Simulation summary

With DD-RSH-CAM, we obtain for antimony replacing beryllium (Sb_Be) in alpha-BeO (remark: a charge may not be stable) a 300 K emission peak width (FWHM) for capture of a CBM electron by the +2 charge state of 0.90 eV. With HSE06, we obtain for gadolinium replacing gallium (Gd_Ga) in alpha-Ga₂O₃ [#167] (remark: a charge may not be stable) a 300 K emission peak width (FWHM) for capture of a CBM electron by the +1 charge state of 0.77 eV. Calculations on silver replacing tin (Ag_Sn) in inverse spinel O₄SnZn₂ [#91] with DD-RSH-CAM yield a 300 K emission peak width (FWHM) for capture of a CBM electron by the 0 charge state of 0.70 eV. Calculations on La on Sc's site in ScAl7N8 [Cm] (an ordered alloy) with DD-RSH-CAM yield a 300 K emission peak width (FWHM) for capture of a CBM electron by the +1 charge state of 0.61 eV.